Relaxed structures from a DFT study of C on B's site at the perfect screw dislocation in BN (F-43m)

They can include metastable forms and reference structures, such as a clean host or a free molecule. Learned potentials proposed many of the starting structures, and made any amorphous part.

The defect in the dipole's cell (B287CN288, charge -1), relaxed in r2SCAN:
576
Lattice="13.5706 -12.5353 1.2763 13.1723 12.5353 -1.2763 0 0 10.2107" pbc="T T T"
N 7.885 5.995 -0.608
B 9.378 6.503 -0.481
N 9.38 8.046 -0.459
N 10.88 3.887 -0.354
N 16.786 6.027 -0.356
B 18.266 6.555 -0.431
N 15.319 3.929 -0.274
B 12.356 4.42 -0.311
B 16.791 4.465 -0.327
N 12.349 5.982 -0.335
B 13.823 6.519 -0.31
N 13.817 8.082 -0.284
B 10.855 8.579 -0.34
B 15.285 8.621 -0.277
N 10.854 10.13 -0.253
N 13.875 1.822 -0.158
B 15.334 2.363 -0.192
N 15.267 10.188 -0.198
B 12.303 10.677 -0.168
B 9.505 0.196 0.009
B 25.074 0.218 0.024
B 2.737 0.284 0.026
B 13.915 0.253 -0.021
N 8.151 -0.383 0.245
B 7.047 0.39 0.244
N 2.705 1.852 0.17
N 11.045 -2.4 0.251
B 4.155 2.4 0.251
N 4.157 3.954 0.339
N 19.935 -2.343 0.443
N 9.573 -4.485 0.457
B 19.948 -3.9 0.501
B 8.083 -1.857 0.481
N 7.129 1.867 0.505
B 21.99 2.311 0.528
N 22.001 3.888 0.529
B 5.636 4.48 0.455
B 7.132 6.541 0.598
B 6.575 -3.899 0.767
N 6.572 -2.334 0.815
B 21.436 -1.842 0.766
N 20.476 1.854 0.844
B 8.649 2.335 0.791
N 8.641 3.895 0.762
B 19.01 4.482 0.822
N 10.124 5.971 0.843
N 19.011 6.035 0.797
N 5.088 -4.417 0.865
N 17.532 3.952 0.936
B 10.131 4.414 0.864
B 11.604 6.501 0.92
B 16.042 6.543 0.942
N 11.602 8.058 0.948
N 21.478 -0.383 1.011
B 17.538 2.389 1.029
N 13.104 3.905 0.997
B 14.575 4.442 0.992
N 14.568 6.007 0.966
N 16.035 8.108 0.966
B 13.069 8.597 1.004
B 3.55 -1.807 1.085
N 11.661 1.798 1.078
N 16.078 1.848 1.105
B 13.122 2.338 1.078
N 13.057 10.16 1.085
B 14.509 10.704 1.123
N 25.849 -0.294 1.249
B 16.108 0.279 1.245
N 10.289 -0.318 1.341
N 14.663 -0.264 1.292
N 3.496 -0.234 1.255
N 19.041 -0.23 1.271
B 11.717 0.225 1.263
B 22.835 0.179 1.308
B 0.54 0.253 1.296
B 4.92 0.325 1.333
B 14.704 -1.832 1.426
N 11.853 -10.743 1.484
B 13.309 -10.2 1.48
B 13.262 -3.938 1.548
N 13.248 -2.375 1.466
N 17.678 -2.332 1.537
B 10.297 -1.878 1.525
C 20.397 0.333 1.484
N 4.904 1.881 1.525
N 13.296 -8.632 1.558
B 14.764 -8.092 1.561
N 14.76 -6.529 1.586
B 11.795 -6.037 1.635
B 16.234 -5.991 1.608
N 11.793 -4.476 1.605
N 16.227 -4.43 1.583
B 17.704 -3.898 1.621
B 19.149 -1.809 1.565
N 22.788 1.773 1.629
B 10.319 -8.132 1.697
N 10.316 -6.565 1.713
N 8.836 -2.417 1.702
B 6.364 2.414 1.707
N 19.211 -6.507 1.753
B 8.828 -3.949 1.775
N 6.387 3.948 1.78
N 20.703 -4.444 1.863
B 7.885 4.444 1.949
B 21.252 4.449 1.889
N 7.885 5.996 1.944
B 7.329 -5.997 1.953
N 7.33 -4.44 1.959
B 22.204 -3.942 2.048
N 22.215 -2.425 2.113
B 19.75 2.451 2.135
N 19.751 3.979 2.054
B 9.378 6.505 2.072
B 18.266 6.558 2.123
N 9.381 8.049 2.095
B 4.337 -3.896 2.201
B 5.786 -1.793 2.25
N 9.427 1.78 2.227
N 10.88 3.887 2.199
B 12.356 4.42 2.242
B 16.791 4.467 2.225
N 12.349 5.983 2.218
N 16.786 6.03 2.197
B 13.823 6.52 2.243
B 10.855 8.58 2.213
N 4.318 -2.325 2.281
B 23.669 -1.878 2.303
N 18.278 1.879 2.302
B 10.897 2.318 2.279
N 15.319 3.93 2.279
N 13.817 8.083 2.269
B 15.285 8.621 2.276
N 10.855 10.131 2.302
N 13.874 1.823 2.395
B 15.333 2.364 2.36
N 15.267 10.188 2.355
B 12.303 10.678 2.386
N 1.3 -0.263 2.531
N 23.674 -0.326 2.496
N 5.696 -0.203 2.534
B 13.914 0.253 2.532
B 18.269 0.299 2.497
N 12.472 -0.29 2.581
N 16.841 -0.238 2.561
B 9.506 0.196 2.561
B 25.083 0.219 2.57
B 2.737 0.285 2.578
N 14.07 -10.713 2.712
B 15.523 -10.168 2.745
N 15.456 -2.35 2.745
B 12.5 -1.856 2.72
B 16.913 -1.808 2.736
N 2.705 1.852 2.722
B 11.08 -10.228 2.839
N 15.513 -8.604 2.827
N 14.008 -4.452 2.835
B 15.478 -3.914 2.826
N 11.046 -2.399 2.804
N 8.151 -0.383 2.797
B 7.047 0.39 2.796
B 4.155 2.4 2.804
N 11.072 -8.65 2.914
B 12.545 -8.118 2.868
B 16.982 -8.063 2.879
N 12.542 -6.552 2.889
N 16.981 -6.506 2.907
B 14.015 -6.015 2.862
B 11.05 -3.955 2.892
N 4.158 3.955 2.891
B 9.573 -6.031 3.035
B 18.463 -5.975 2.98
N 9.574 -4.481 3.009
N 18.458 -4.418 2.956
N 19.94 -2.329 2.985
B 8.083 -1.856 3.034
B 5.637 4.481 3.008
B 19.95 -3.886 3.051
N 7.129 1.867 3.058
B 22.005 2.357 3.073
N 22.017 3.917 3.079
B 7.132 6.543 3.149
N 8.083 -6.53 3.163
B 20.457 0.432 3.158
B 6.575 -3.897 3.32
B 21.473 -1.814 3.328
N 20.51 1.948 3.344
B 8.649 2.335 3.343
N 8.641 3.896 3.314
N 5.088 -4.415 3.419
N 6.572 -2.333 3.368
B 10.131 4.414 3.416
B 19.012 4.486 3.379
N 10.124 5.971 3.396
N 19.012 6.038 3.355
N 17.533 3.956 3.49
B 14.575 4.443 3.545
N 14.568 6.007 3.519
B 11.604 6.501 3.473
B 16.042 6.543 3.496
N 11.602 8.058 3.502
N 16.035 8.108 3.519
B 3.55 -1.806 3.638
N 21.541 -0.379 3.602
N 11.661 1.798 3.631
B 13.122 2.339 3.631
B 17.541 2.393 3.573
N 13.104 3.905 3.55
B 13.069 8.597 3.557
N 13.057 10.16 3.638
N 16.079 1.851 3.658
B 14.509 10.704 3.676
N 14.664 -0.263 3.848
N 25.85 -0.292 3.804
N 3.496 -0.233 3.807
N 19.054 -0.192 3.777
B 11.717 0.225 3.817
B 0.541 0.253 3.85
B 16.108 0.282 3.799
N 10.289 -0.318 3.894
B 22.855 0.185 3.851
B 4.92 0.325 3.886
N 11.857 -10.739 4.035
B 13.311 -10.198 4.032
N 13.249 -2.373 4.019
B 14.706 -1.83 3.98
N 13.298 -8.629 4.111
B 14.765 -8.09 4.114
N 14.762 -6.527 4.139
N 16.229 -4.426 4.135
B 13.264 -3.936 4.101
N 17.685 -2.322 4.085
B 10.298 -1.877 4.078
B 19.156 -1.753 4.081
N 4.904 1.881 4.077
B 10.325 -8.118 4.249
B 11.798 -6.033 4.188
B 16.236 -5.988 4.16
N 11.795 -4.473 4.157
B 17.71 -3.889 4.172
N 22.796 1.79 4.178
N 10.322 -6.556 4.265
N 19.212 -6.505 4.305
B 8.829 -3.947 4.328
N 8.836 -2.416 4.255
B 6.364 2.414 4.259
N 6.387 3.948 4.333
N 20.705 -4.439 4.415
B 21.255 4.448 4.441
B 7.33 -5.994 4.508
N 7.33 -4.438 4.513
B 7.885 4.444 4.501
N 7.885 5.997 4.497
B 22.205 -3.942 4.601
N 19.76 3.96 4.61
B 9.377 6.504 4.625
N 9.38 8.049 4.649
N 22.221 -2.419 4.675
B 19.768 2.405 4.659
B 18.267 6.557 4.677
B 4.337 -3.896 4.755
N 4.318 -2.324 4.835
B 5.786 -1.792 4.803
N 9.427 1.78 4.78
N 18.288 1.881 4.848
B 10.897 2.318 4.832
N 10.88 3.887 4.752
N 15.32 3.93 4.832
B 12.356 4.42 4.794
B 16.792 4.467 4.778
N 12.349 5.983 4.771
N 16.787 6.029 4.75
B 13.823 6.52 4.796
N 13.817 8.083 4.822
B 10.855 8.579 4.766
B 15.285 8.621 4.829
B 23.672 -1.878 4.858
N 13.875 1.823 4.948
B 15.335 2.365 4.912
N 10.855 10.131 4.856
N 15.266 10.188 4.908
B 12.304 10.677 4.939
B 18.32 0.326 4.998
N 1.3 -0.263 5.085
N 12.473 -0.29 5.134
N 23.673 -0.32 5.054
N 5.696 -0.203 5.086
N 16.871 -0.233 5.113
B 9.506 0.196 5.114
B 25.087 0.222 5.124
B 2.738 0.285 5.131
B 13.916 0.254 5.086
N 14.072 -10.712 5.265
B 15.524 -10.168 5.298
N 15.462 -2.346 5.297
B 12.501 -1.856 5.273
B 16.926 -1.8 5.284
B 7.047 0.39 5.349
N 2.705 1.852 5.275
B 11.086 -10.22 5.39
N 15.514 -8.603 5.379
B 12.548 -8.115 5.42
B 16.982 -8.063 5.432
N 12.544 -6.549 5.442
B 14.017 -6.013 5.415
N 14.011 -4.45 5.387
B 11.05 -3.954 5.445
B 15.482 -3.911 5.378
N 11.046 -2.398 5.357
N 8.151 -0.383 5.351
B 4.155 2.4 5.356
N 4.158 3.954 5.444
N 11.077 -8.644 5.466
N 16.982 -6.505 5.459
B 18.464 -5.974 5.532
N 18.46 -4.416 5.508
B 9.573 -6.03 5.588
N 9.574 -4.48 5.562
B 19.95 -3.887 5.602
N 19.952 -2.333 5.552
B 8.083 -1.856 5.587
N 7.128 1.867 5.61
B 22.022 2.326 5.597
N 22.011 3.899 5.629
B 5.636 4.48 5.56
N 8.083 -6.531 5.718
B 7.132 6.541 5.703
B 6.576 -3.897 5.874
N 6.572 -2.333 5.921
B 21.458 -1.852 5.883
N 20.508 1.866 5.883
B 8.649 2.335 5.896
N 8.641 3.895 5.867
B 19.016 4.474 5.926
N 10.124 5.971 5.949
N 19.014 6.031 5.907
N 5.088 -4.415 5.973
N 17.535 3.951 6.042
B 10.13 4.413 5.969
B 11.604 6.501 6.025
B 16.042 6.542 6.049
N 21.528 -0.385 6.135
B 20.425 0.387 6.102
B 17.544 2.391 6.122
N 13.104 3.905 6.103
B 14.576 4.442 6.098
N 14.568 6.006 6.072
N 11.601 8.058 6.054
N 16.035 8.107 6.072
B 13.069 8.597 6.11
B 3.55 -1.806 6.191
N 11.661 1.798 6.184
N 16.084 1.85 6.21
B 13.122 2.339 6.183
N 13.056 10.16 6.192
B 14.508 10.704 6.229
B 16.121 0.283 6.347
N 10.289 -0.318 6.447
N 14.672 -0.262 6.399
N 25.85 -0.292 6.357
N 3.496 -0.234 6.361
N 19.073 -0.208 6.373
B 11.718 0.225 6.369
B 22.877 0.189 6.38
B 0.542 0.254 6.403
B 4.919 0.325 6.439
B 14.71 -1.829 6.531
N 11.86 -10.737 6.587
B 13.313 -10.197 6.584
N 13.251 -2.373 6.572
N 17.69 -2.325 6.641
B 10.298 -1.878 6.631
N 4.904 1.881 6.63
N 13.3 -8.628 6.664
B 14.766 -8.09 6.666
N 14.762 -6.526 6.691
B 11.798 -6.034 6.74
B 16.237 -5.988 6.713
N 11.795 -4.473 6.71
N 16.231 -4.426 6.687
B 13.265 -3.936 6.653
B 17.71 -3.892 6.724
B 19.164 -1.787 6.66
N 22.8 1.778 6.72
B 10.324 -8.124 6.801
N 10.32 -6.56 6.818
N 8.836 -2.416 6.808
B 6.364 2.413 6.812
N 19.211 -6.506 6.857
B 8.828 -3.949 6.881
N 6.386 3.947 6.885
N 20.705 -4.444 6.97
B 21.257 4.435 6.99
N 7.885 5.994 7.05
B 7.33 -5.998 7.061
N 7.33 -4.44 7.066
B 7.885 4.443 7.054
B 22.203 -3.947 7.156
N 22.213 -2.421 7.229
B 19.748 2.4 7.231
N 19.762 3.943 7.16
B 9.377 6.503 7.178
B 18.268 6.552 7.229
N 9.379 8.047 7.201
B 4.338 -3.897 7.308
N 9.427 1.78 7.332
N 10.88 3.887 7.304
B 12.356 4.42 7.347
B 16.793 4.464 7.33
N 12.349 5.982 7.323
N 16.787 6.027 7.303
B 13.823 6.519 7.348
B 10.854 8.578 7.319
N 4.318 -2.325 7.388
B 23.671 -1.88 7.411
B 5.786 -1.793 7.356
N 18.284 1.873 7.406
B 10.897 2.318 7.384
N 15.321 3.929 7.384
N 13.817 8.082 7.375
B 15.285 8.621 7.382
N 10.851 10.131 7.408
N 13.877 1.822 7.5
B 15.336 2.363 7.465
N 15.267 10.188 7.461
B 12.301 10.677 7.492
N 1.299 -0.263 7.638
N 23.663 -0.324 7.601
N 5.695 -0.204 7.639
B 13.92 0.254 7.637
B 18.305 0.316 7.585
N 12.475 -0.29 7.686
N 16.872 -0.237 7.67
B 9.505 0.196 7.667
B 25.084 0.221 7.677
B 2.737 0.284 7.684
N 14.072 -10.712 7.818
B 12.502 -1.856 7.825
B 16.926 -1.807 7.84
N 2.705 1.852 7.828
B 11.09 -10.222 7.94
B 15.524 -10.168 7.851
N 15.514 -8.604 7.932
N 14.011 -4.451 7.94
B 15.482 -3.912 7.931
N 11.046 -2.399 7.91
N 15.463 -2.348 7.85
N 8.151 -0.383 7.903
B 7.047 0.39 7.902
B 4.155 2.4 7.909
N 11.076 -8.648 8.018
B 12.548 -8.116 7.973
B 16.982 -8.064 7.985
N 12.543 -6.551 7.995
N 16.981 -6.506 8.012
B 14.016 -6.014 7.968
B 11.05 -3.956 7.998
N 4.157 3.954 7.997
B 9.572 -6.035 8.141
B 18.463 -5.977 8.085
N 9.574 -4.483 8.115
N 18.459 -4.42 8.062
N 19.947 -2.34 8.109
B 8.083 -1.857 8.14
B 5.636 4.479 8.113
B 19.949 -3.896 8.159
N 7.128 1.867 8.163
B 22.017 2.322 8.16
N 22.01 3.891 8.183
N 8.083 -6.539 8.269
B 7.131 6.538 8.256
B 6.576 -3.899 8.426
B 21.458 -1.859 8.446
N 20.503 1.858 8.449
B 8.649 2.334 8.449
N 8.64 3.895 8.42
N 5.089 -4.419 8.525
N 6.572 -2.334 8.474
B 10.13 4.413 8.522
B 19.014 4.465 8.484
N 10.124 5.97 8.501
N 19.014 6.025 8.459
N 17.535 3.947 8.596
N 14.568 6.006 8.624
B 11.604 6.5 8.578
B 16.042 6.542 8.601
N 11.602 8.057 8.606
N 16.035 8.107 8.624
B 3.55 -1.807 8.743
N 21.522 -0.391 8.697
B 20.42 0.381 8.71
N 11.661 1.798 8.736
B 13.122 2.338 8.736
B 17.54 2.387 8.684
N 13.104 3.904 8.655
B 14.575 4.442 8.65
B 13.069 8.597 8.662
N 13.057 10.159 8.743
N 16.082 1.847 8.764
B 14.509 10.704 8.781
N 25.843 -0.293 8.911
N 3.496 -0.234 8.913
N 19.07 -0.215 8.939
B 11.717 0.225 8.921
B 22.869 0.189 8.943
B 16.12 0.28 8.906
N 10.289 -0.318 8.999
N 14.671 -0.264 8.953
B 0.538 0.253 8.957
B 4.92 0.325 8.992
N 11.858 -10.74 9.14
B 13.312 -10.198 9.137
N 13.25 -2.374 9.124
B 14.708 -1.831 9.084
N 13.298 -8.63 9.216
B 14.765 -8.091 9.219
N 14.761 -6.528 9.244
N 16.229 -4.429 9.241
B 13.264 -3.937 9.205
N 17.686 -2.33 9.195
B 10.297 -1.879 9.183
B 19.161 -1.796 9.225
N 4.904 1.881 9.183
B 11.797 -6.036 9.293
B 16.235 -5.99 9.266
N 11.794 -4.475 9.263
B 17.708 -3.896 9.279
N 22.795 1.769 9.274
B 10.323 -8.128 9.354
N 10.318 -6.564 9.371
N 19.211 -6.508 9.411
B 8.828 -3.951 9.434
N 8.836 -2.418 9.36
B 6.364 2.413 9.365
N 6.386 3.947 9.438
N 20.703 -4.448 9.523
B 21.251 4.43 9.548
B 7.33 -6.003 9.612
N 7.33 -4.443 9.618
B 7.885 4.443 9.607
B 22.202 -3.95 9.71
N 19.759 3.936 9.719
N 22.207 -2.425 9.777
B 19.741 2.375 9.814
B 4.337 -3.897 9.859
N 4.318 -2.325 9.939
B 5.786 -1.793 9.908
N 9.427 1.78 9.885
B 10.897 2.318 9.937
B 23.666 -1.881 9.966
N 18.28 1.866 9.964
N 1.299 -0.263 10.19
N 12.472 -0.291 10.238
N 23.648 -0.33 10.161
N 5.696 -0.204 10.192
N 16.87 -0.24 10.228
B 18.318 0.302 10.153
N 14.07 -10.713 10.371
B 15.523 -10.169 10.404
N 15.459 -2.35 10.403
B 12.5 -1.857 10.377
B 16.92 -1.809 10.394
B 11.084 -10.226 10.496
N 15.513 -8.605 10.485
B 12.546 -8.118 10.526
B 16.981 -8.064 10.537
N 12.542 -6.553 10.548
B 14.015 -6.016 10.52
N 14.009 -4.453 10.493
B 15.479 -3.914 10.484
N 11.072 -8.652 10.572
N 16.98 -6.507 10.565
B 18.462 -5.979 10.638
N 18.456 -4.422 10.615
B 11.049 -3.957 10.55
B 9.571 -6.037 10.693
N 8.081 -6.542 10.822
